First-principles data

With DFT (PBE), we obtain for Ta3NbO10 (Pmm2) a lattice constant a of 3.858 Å, a lattice constant b of 7.421 Å and a lattice constant c of 6.234 Å.

With r2SCAN meta-GGA, we obtain for CdZnSeTe (P1) a lattice constant a of 4.318 Å, a lattice constant b of 7.497 Å and a lattice constant c of 11.49 Å.

Calculations on Ti substituting for Zr in HfZrO4 (P-4m2) (1 in 4) with DFT (PBEsol) yield a lattice constant a of 3.578 Å, a lattice constant c of 5.059 Å, a mean distance from the doped site to its 4 nearest neighbours of 1.879 Å and a change in volume per atom of -1.822 %.

With r2SCAN meta-GGA, we obtain for In replacing Sn (InSn) (site 2 of 2) in ordered PbSn<sub>2</sub>Se<sub>1.5</sub>Te<sub>1.5</sub> (P2/m, #10) (1 in 8) (remark: doubtful: the cells may differ in a second way, such as a distortion that only some of them made, so their differences needn't come from the stated change) a lattice constant a of 7.608 Å, a lattice constant b of 4.384 Å, a lattice constant c of 11.02 Å, a mean distance from the doped site to its 6 nearest neighbours of 3.112 Å and a change in volume per atom of 0.410 %.

Calculations on Al4 As3 Ga2 Sb3 (Cm, #8) with r2SCAN meta-GGA yield a lattice constant a of 18.18 Å, a lattice constant b of 4.191 Å, a lattice constant c of 8.395 Å and a β of the conventional cell of 103.3 °.

Calculations on Li replacing Ni (LiNi) (next to 9 Ni and 3 Pt) in Fe1 Ni4 Pt1 (P3m1, #156) (6.25% Li) with DFT (PBEsol) yield a lattice constant a of 2.567 Å, a lattice constant c of 12.19 Å, a mean distance from the doped site to its 12 nearest neighbours of 2.556 Å and a change in volume per atom of 0.089 %.

Calculations on Zr replacing Nb (ZrNb) (site 2 of 2) in ordered Ta<sub>0.25</sub>Nb<sub>0.75</sub>P (C2, #5) (1 in 12) with DFT (PBEsol) yield a lattice constant a of 4.704 Å, a lattice constant b of 11.33 Å, a lattice constant c of 4.701 Å, a mean distance from the doped site to its 6 nearest neighbours of 2.573 Å and a change in volume per atom of 0.978 %.

With DFT (PBEsol), we obtain for Ga substituting for Zn (site 2 of 2) in MgZnO2 (C2/m) (1 in 9) a lattice constant a of 10.01 Å, a lattice constant b of 3.014 Å, a lattice constant c of 8.523 Å, a mean distance from the doped site to its 6 nearest neighbours of 2.057 Å and a change in volume per atom of 1.402 %.

With r2SCAN meta-GGA, we obtain for SnGeSiC (Pmn21) a lattice constant a of 3.110 Å, a lattice constant b of 8.652 Å, a lattice constant c of 5.032 Å, a density of 5.678 g/cm³, a mean distance to the nearest neighbour of 2.144 Å and a mean distance from Ge to its nearest neighbour of 2.477 Å.

With DFT-LDA, we obtain for Sr replacing Nd (SrNd) in H6 La1 Nd1 (R-3m, #166) (1 in 4) a lattice constant a of 3.807 Å, a lattice constant c of 18.63 Å, a mean distance from the doped site to its 8 nearest neighbours of 2.391 Å and a change in volume per atom of 1.192 %.

With DFT (PBEsol), we obtain for Ge1 Si1 Sn1 (P3m1, #156) a lattice constant a of 4.163 Å and a lattice constant c of 10.22 Å.

With DFT (PBEsol), we obtain for Fe replacing Zr (FeZr) in cubic perovskite BaZrO<sub>3</sub> (1 in 8) a lattice constant a of 4.160 Å, a mean distance from the doped site to its 6 nearest neighbours of 2.008 Å and a change in volume per atom of -2.148 %.